Calculated properties

carborundum [P-6m2, #187]; r2SCAN+rVV10; theoretical electronic band gap 2.1 eV; vs experimental value: SiC (hexagonal, P63mc): band gap = 3.0 eV (293 K)